Computed values

AsF₅ [R32, no. 155], (20-25) slab by r2SCAN+rVV10 -> E_surf 0.10 J m⁻²
intermetallic Ti₂Mn₃CoGa₂ [Pn-3m, no. 224], (110) slab by r2SCAN -> E_surf 1.75 J m⁻²
Ti₅FeSb₃ (titanium iron antimonide) [P6₃/mcm, no. 193], (10-10) slab by r2SCAN -> E_surf 1.12 J m⁻²
Mn2Al2O7 [P2/m], (100) surface by r2SCAN (remark: may be polar) -> E_surf 1.11 J m⁻²
WFeB (tungsten iron boride) [Pnma, no. 62], (102) slab by r2SCAN -> E_surf 3.23 J m⁻²
Sc₂BiTe (scandium bismuth telluride) [P-6m2, no. 187], (10-10) slab by r2SCAN -> E_surf 0.76 J m⁻²
MgTe [P-3m1], (10-13) surface by r2SCAN+rVV10 -> E_surf 0.20 J m⁻²
V₂SiO₄ [Fd-3m, no. 227], (100) slab by r2SCAN -> E_surf 1.76 J m⁻²
cubic perovskite SrFeO3 [Pm-3m], (110) surface by r2SCAN -> E_surf 1.01 J m⁻²
Na₂CoAlO₄ (sodium cobalt aluminum oxide) [R-3m, no. 166], (01-18) slab, treated as non-magnetic by r2SCAN -> E_surf 1.00 J m⁻²
CoAs2 [Pnnm], (001) surface, no spin by r2SCAN -> E_surf 1.35 J m⁻²
Ni₂GaAs (nickel gallium arsenide) [Pmn2₁, no. 31], (111) slab, treated as non-magnetic by r2SCAN -> E_surf 1.32 J m⁻²
Co₃AlTiO₈ (cobalt aluminum titanium oxide) [R-3m, no. 166], (10-11) slab, treated as non-magnetic by r2SCAN (remark: may be polar) -> E_surf 1.62 J m⁻²
FrK₂As (francium potassium arsenide) [P6₃cm, no. 185], (10-13) slab by r2SCAN (remark: perhaps lowered by a distortion) -> E_surf 0.23 J m⁻²
intermetallic La₂Pd₁₇ [R-3m, no. 166], (10-11) slab by r2SCAN -> E_surf 1.44 J m⁻²
intermetallic Co₃Ni₄Pt [Pmmm, no. 47], (010) slab by r2SCAN -> E_surf 2.37 J m⁻²
Sm₁₆AsS₁₅ [Pmmm, no. 47], (130) slab by r2SCAN -> E_surf 0.93 J m⁻²
intermetallic LiMn₂Ga [Fm-3m, no. 225], (100) slab by r2SCAN -> E_surf 1.49 J m⁻²
Lu2MnO3(CN2) [P-6m2], (0001) surface by r2SCAN+rVV10 -> E_surf 0.76 J m⁻²
MgCdAs8 [P-1], (1-11) surface by r2SCAN+rVV10 -> E_surf 0.69 J m⁻²
4H-Ge, (11-23) slab by r2SCAN -> E_surf 1.18 J m⁻²; vs measured: Ge (Fd-3m): surface energy = 1.06 J/m² ({111} implied)
intermetallic Co₆Al₁₉ [C2/m, no. 12], (20-1) slab, treated as non-magnetic by r2SCAN -> E_surf 1.41 J m⁻²
AgInCr₄Se₈ (silver indium chromium selenide) [F-43m, no. 216], (110) slab by r2SCAN -> E_surf 0.82 J m⁻²
V₇Tc₇Ni₃Al₄B₁₄ [Amm2, no. 38], (001) slab, treated as non-magnetic by r2SCAN -> E_surf 2.39 J m⁻²